DFT results

[r2SCAN+rVV10 with HSE06 band edges] ZnAl2O4(110)/tetragonal BaTiO3(110) heterojunction, lattice match 2: Ev(ZnAl2O4) - Ev(BaTiO3) = -0.172 eV, Ec(ZnAl2O4) - Ec(BaTiO3) = 2.58 eV
[r2SCAN+rVV10 with HSE06 band edges] CoSb3(110)/RbLaSe2(10-14) heterojunction: Ev(CoSb3) - Ev(RbLaSe2) = 1.60 eV, Ec(CoSb3) - Ec(RbLaSe2) = -0.474 eV